Simulation summary

According to DFT-PBEsol, FePt in Amm2 (remark: without LO-TO splitting) has a highest optical phonon frequency at Γ of 232 cm-1.

At the rVV10 level, S2Se6Te2Ti5 in #156 shows an enthalpy of formation of -1.1 eV atom⁻¹.

At the AM05 level, MnNi4Pt in #65 shows a total magnetic moment per atom of 1.0 μB/atom.

According to DFT-PBEsol, PtRh2Ru3 in #156 has an in-plane ρλ product of 3.994 10⁻¹⁶ Ω m², a ρλ along the c-axis of 9.007 10⁻¹⁶ Ω m², a Poisson's ratio νH in the Hill approximation of 0.265, an aggregate compressional wave velocity VP of 6.218 km/s, a vt (polycrystal) of 3.514 km/s and a Debye temperature from elastic constants of 486.5 K.

According to DFT-r2SCAN, MnO6SeSr2 in #87 (in the Sr2MnTeO6 lattice) has a total magnetic moment per atom of 0.3 μB/atom.

At the DFT-r2SCAN level, CuTiZr in #129 shows an a-axis length of 3.073 Å, a c lattice constant of 10.89 Å, a calculated density of 6.543 g/cm³ and a nearest-neighbor distance averaged over all atoms of 2.722 Å.

At the DFT (LDA) level, BiSBr in P3m1 shows a lowest ω_opt(Γ) (< 0 if imaginary) of 85.38 cm-1.

At the DFT-HSE06 level, ordered Ge0.2Si0.8C in #8 shows a calculated band gap Eg of 0.0 eV.

According to DFT-r2SCAN, CdHfN2 in R-3m (-1.6% biaxial strain in the (0001) plane) has a cell volume per atom of 12 Å³ per atom.

According to HISS+SOC, CdPbSSe in #187 has a cell volume per atom of 25 Å³ per atom.

According to PET-MAD-S 1.6 (machine-learned potential), GaIn5P6 in #156 (remark: without LO-TO splitting) has a highest optical phonon frequency at Γ of 361 cm-1.

According to DFT-PBEsol, Cu2Hf in #191 ((0001) in-plane biaxial strain of +2.25%) has a lowest ω_opt(Γ) (< 0 if imaginary) of 114.3 cm-1.

According to PET-OMAD-S (machine-learned potential), Ni6TaV in #65 (+3% strain applied along the [100] axis) has a strain energy per atom of 8.501 meV per atom and a uniaxial stress σ (positive in tension) of 7.705 GPa.

At the DFT-r2SCAN level, AlN7Sc6 in #71 (+1.6% equibiaxial strain in (001), other strain components zero) shows a calculated minimum direct band gap of 0.904 eV.

According to DFT-HSE06, Rh3CuGa2 in P-3m1 has an enthalpy of formation of -0.7 eV atom⁻¹.

At the DFT-r2SCAN level, Fe2InNi2 in #166 shows an enthalpy of formation of 0.0 eV atom⁻¹.

According to DFT-HSE06, AlInLi2S3Se in #1 ((001) in-plane biaxial strain of -1.6%) has a calculated minimum direct band gap of 3.771 eV, a strain energy per atom of 1.588 meV per atom and a half-trace of the in-plane stress tensor (compression negative) of -0.737 GPa.

According to HISS, RhSn2 in #140 ((001) in-plane biaxial strain of +1%) has a lowest ω_opt(Γ) (< 0 if imaginary) of 91.24 cm-1.

According to DFT-r2SCAN, InLaSe3 in #11 has an enthalpy of formation of -1.5 eV atom⁻¹.

At the r2SCAN-L level, TaNi2Cu in I4/mmm shows an enthalpy of formation of -0.2 eV atom⁻¹.

At the vdW-DF2 level, O1-NiO2 (+1.6% strain applied along the [1-100] axis) (remark: doubtful: it relaxed to a cell whose proportions differ from the given one's by over 8%; without LO-TO splitting) shows a highest optical phonon frequency at Γ of 587 cm-1.

According to DFT-PBEsol, ilmenite-type GeMgO3 ((10-10) in-plane biaxial strain of -1.5%) has a lowest ω_opt(Γ) (< 0 if imaginary) of 201.6 cm-1.

At the DFT-HSE06 level, CrAu3 in Pm-3m shows an enthalpy of formation of -0.1 eV atom⁻¹.

At the DFT (LDA) level, Mo2Nb3Ru in #123 shows a density of states N(E) averaged over approximately EF ± 0.4 eV of 0.662 states/eV per atom.